Compound	Symmetry	Case	Theory	Remark	Result
zinc blende GaN with Sb on 16.7% of the cation sites	-	stress-free, one quasi-random Ga40Sb8N48 cell	HSE06 on r2SCAN+rVV10 geometries	not checked against measurements	valence-band-edge shift from the wurtzite phase, referenced to the anions -0.36 eV; ΔE_c relative to wurtzite (anion-aligned) -0.09 eV
polar orthorhombic (Pca21) Hf₀.₅Zr₀.₅O₂	-	polar-phase (011) in-plane lattice, ε_∥ = -3%, this phase in its lowest-energy epitaxial orientation, single quasirandom Hf₁₆Zr₁₆O₆₄ supercell	r2SCAN+rVV10	-	mean atomic charge of Hf from Bader analysis 2.72 e; mean atomic charge of Zr from Bader analysis 2.69 e; mean atomic charge of O from Bader analysis -1.35 e
amorphous 3:2:1 indium-gallium-zinc oxide	-	In atom (bonded to 5 O at 2.08 to 2.37 Å), pristine structure from quench run 7	HSE06 on r2SCAN geometries	such values missed their lab check, which had only other elements; a learned potential made the glass	¹¹⁵In C_Q 288 MHz
the aqueous cleavage of the Si-O bond of Si(OH)2F-OSi(OH)3 (a cluster model of SiO2) by HF	-	4 further explicit waters, etchant at 1 mol/L, associative path	LC-ωPBE-D3(BJ)/SMD//B3LYP-D4	this method missed its lab check	G(product complex) − G(separated reactants) at 25 °C 17.5 kJ mol⁻¹
reaction MoCp2Cl2* + Zn* → MoCp2Cl* + ZnCl* on Mo(110) precovered with 14.3 Zn per nm²	-	A = 1.75 nm²	r2SCAN+rVV10//rev-vdW-DF2	the same calculation in rev-vdW-DF2 missed its lab check on clean surfaces' barriers; the path may rise further; only an estimate, as no saddle converged	activation energy relative to the separately adsorbed reactants 0.28 eV
polar orthorhombic (Pca21) HfO2 with Nd on 6.25% of the cation sites and compensating vacancies on 1.56% of the O sites	-	clamped to the polar phase's (111) plane at 0% biaxial strain, in its own lowest orientation, one quasi-random Hf30Nd2O63 cell	PBEsol	not checked against measurements	energy difference from the polar Pca2_1 film, E − E_film(Pca2_1) 0.0 meV per formula unit
one N atom on defective freestanding ML 1H-WS₂ (single S vacancy in the top plane)	-	at the transition state for permeation	r2SCAN+rVV10	a lower path may be missing	highest harmonic normal-mode frequency of the guest with all host atoms fixed 812 cm⁻¹; 2nd highest harmonic vibrational frequency of the guest (sheet fixed) 401 cm⁻¹; harmonic wavenumber ν̃ of the 3rd highest guest mode (rigid sheet) 101 cm⁻¹
monoclinic Ga₂O₃	-	Sn-Ca pair (Sn_Ga–Ca_Ga), minimum-energy configuration at every charge state	HSEsol	not checked against measurements	donor level (+/0) above E_v 0.45 eV; dε(+1/0)/dP, referenced to the VBM 11 meV/GPa; linear pressure coefficient of E_CBM − ε(+1/0) 33 meV/GPa
bare wurtzite ZnO(10-10)	-	ordered monolayer of the carboxylic acid C3H6O2 (R-COOH → RCOO* + H*, R = ethyl, H* on a surface anion), areal density 2.98 nm⁻², 1-molecule supercell	rev-vdW-DF2	this kind of calculation missed its lab check; such changes were mostly too negative	work function shift ΔΦ on coating (vacuum-level step, excluding band bending) -1.15 eV
N₂H₄ on ruthenium(0001) with a chd precoverage of 1.3 per nm²	-	1.59 nm² cell, chd: 1,3-cyclohexadiene	r2SCAN+rVV10//rev-vdW-DF2	the same calculation in rev-vdW-DF2 missed its lab check on clean surfaces; the search may have missed a lower arrangement of the layer; the clean surface's cell may differ in width	shift in adsorption energy vs. the clean surface (positive if weaker) 0.40 eV
AlN	-	S-Mg pair (S_N–Mg_Al), charge +1, spin 1/2, about Cs symmetry, nucleus: Al with 4 N at 1.87 to 1.90 Å, 4.63 Å from the atom with the most spin, mean of 2 alike	HSE06	the isotropic part lacks core polarization	aluminum-27 A-tensor principal value closest to zero 0.62 MHz; intermediate-magnitude principal value of the ²⁷Al hyperfine tensor -2.70 MHz; largest-magnitude principal value of the ²⁷Al hyperfine tensor -2.73 MHz
an extra Ag atom in amorphous Al3O3N	-	charge 0, mean over cells' lowest sites	PBEsol on r2SCAN geometries	not checked against measurements; a learned potential made the glass	dissolution energy relative to bulk Ag 2.78 eV; solution energy relative to an isolated Ag atom -0.31 eV
WSe₂	-	lattice Se atom given an initial recoil energy, 2H phase, one run with a 51.4 eV PKA bonded to 3 W atoms, 150-atom cell at 0 K, r2SCAN+rVV10 lattice constants, PKA launched ~3° off [10-10] and 65° from the vector to a bonded neighbour, aimed 1.5 Å wide of the W atom 3.9 Å in front	HSE06 on r2SCAN geometries	not checked against measurements	max. PE over trajectory frames (perfect lattice taken as zero) 41.84 eV
otherwise hydrogen-covered silicon (110) face	-	band of the symmetric Ga-Cl stretch of Cl bonded to Ga (mixed with the Si-Ga stretch of Ga bonded to two Cl and Si; motion of the slab's own bonds; one mode per cell) at the reacting site after the step GaCl3(g) → GaCl2* + Cl* (at two bonded surface atoms (bare Si and bare Si)), simulation cell of 1.3 nm²	rev-vdW-DF2	the product may have lower forms; less sure, as it couples to atoms that were held	harmonic wavenumber 410 cm⁻¹
Rh(100) with adsorbed CH₃C(O)₂CHCO	-	-	r2SCAN+rVV10//rev-vdW-DF2	the same calculation in rev-vdW-DF2 missed its lab check	ΔE_form with CH₄, H₂O and H₂ gases as the energy reference 4.32 eV
(101) face of alpha-cristobalite SiO₂ carrying 4.9 hydroxyls per square nanometre as single silanols	-	surface O atom (bonded to H and Si, and to Al of the adsorbate; 0.1 Å below the adsorbate-free surface's top heavy atom) beside the adsorbed product of the step O-AlEt2* + O3 → O-AlEt(CH2CH2-OOOH)* (earlier: AlEt3 monomer binds at O-H and loses Et as C2H6), areal coverage of 0.61 per square nanometer	r2SCAN+rVV10	the product may have lower forms	d_O-H 0.97 Å; d_O-Si 1.68 Å; O(surface)-Al(adsorbate) bond distance 1.99 Å
InGaZnO₄ (amorphous)	-	metal with the most spin at an O vacancy holding one H (charge 0; with one electron trapped on metals)	r2SCAN	not checked against measurements; a learned potential made the glass; this method's Ga and In couplings were 30 to 70% too small in two measured radicals; the isotropic part lacks core polarization; such forms are almost never the stable ones; most sites may ionize in a larger cell; some sites aren't minima in HSE06; some sites ionize in HSE06; some sites have a separate and much higher structure than the next lower charge's	Fermi contact term for ¹¹⁵In, mean over the 4 sites bonded to 5 O 2813 MHz
In-Zn-O in the amorphous phase (In:Zn at. ratio 5:1)	-	O atom (bonded to 2 In and 2 Zn; 3.42 Å from the defect) at an O vacancy holding two H (charge 0; as two H on metals; the missing O was bonded to 2 In and 1 Zn; nearest metals Zn at 1.9 Å, In at 2.2 Å, In at 2.4 Å, Zn at 3.2 Å and In at 3.4 Å)	LAK on r2SCAN geometries	such values missed their lab check; a learned potential made the glass; the structure isn't a minimum in HSE06	¹⁷O C_Q 3.30 MHz
AlAs	-	B replacing As (B_As), uncharged, 2 unpaired e⁻	PBEsol	its small supercell probably lowers the symmetry; rough, as its electronic state depends on the k-points; sensitive to a small gap between the defect's levels	smallest eigenvalue of the on-site force-constant matrix of B 9.4 eV/Å²; intermediate principal on-site spring constant k_mid of boron 9.4 eV/Å²; largest eigenvalue of the on-site force-constant matrix of B 12.9 eV/Å²
alpha-Al₂O₃	R-3c, No. 167	S replacing O (S_O), charge +1, spin 1/2, about C2 symmetry, nucleus: O with 4 Al at 1.87 to 2.00 Å, 2.67 Å from the atom with the most spin, mean of 2 alike	r2SCAN on HSE06 geometries	this charge is never the stable one	¹⁷O NQCC 2.36 MHz; atomic spin population (Voronoi partitioning) 0.045 electrons
trigonal Ni₂Al₃	P-3m1, No. 164	interstitial P (Pᵢ) diffusion, stable site: P in place of Al, Al pushed out, fastest path inside the (001) plane, 1 bar partial pressure of P2, dilute, no compound forming	r2SCAN+rVV10 + harmonic transition-state theory on rescaled r2SCAN geometries and vibrations	not checked against measurements; one saddle of the network is mostly a move of host atoms, with an assumed prefactor	log10 P (permeability in atoms/m/s, T = 400 °C) 12.5; log10 P (permeability in atoms/m/s, T = 800 °C) 14.5
the aqueous cleavage of the Hf-O bond of Hf(OH)F2-OHf(OH)3 (a cluster model of HfO2) by HCl	-	3 further explicit waters, etchant at 1 mol/L, its parts already together, a path on which the metal first binds the new group	r2SCAN-D4/SMD//B3LYP-D4	this method missed its lab check; the metal has fewer neighbors than in many solids, so may react far more easily than its film; the metal may hold too few waters; ωB97M-V's barriers on metals are below measured ones; forms with a further bridge, which can be much lower, were left out	largest free energy barrier at 25 °C measured from the reactants or any preceding minimum 61.9 kJ mol⁻¹; log10 of the reaction rate per bond in 1/s from the Eyring equation at 25 °C with the preassociated etchant complex at 1 M 2.0
aqueous Si–O hydrolysis (cluster: Si(OH)F₂-OSi(OH)₃, model for: SiO₂, reagent: H2O, assisting species: H₃PO₄)	-	associative attack at 1 molar etchant, with 3 more water molecules included explicitly	ωB97M-V/SMD//B3LYP-D4	this method missed its lab check	electronic energy of adduct INT3 minus the sum of the electronic energies of the isolated reactants -40.0 kJ mol⁻¹
Y,W-codoped polar orthorhombic Hf₀.₅Zr₀.₅O₂ (Pca2₁) with 6.25% Y and 3.12% W on the cation sites	-	zero external stress, single Zr₁₅Hf₁₄Y₂WO₆₄ SQS cell, concerted ferroelectric switching by O migration across the cation layers via Pbcm	LDA	the same calculation in r2SCAN+rVV10 missed its lab check; real films switch at far lower fields	intrinsic coercive field from max. dE/dP along the path, forward switching 16.6 MV/cm; intrinsic coercive field from the maximum slope of the switching path, backward 16.5 MV/cm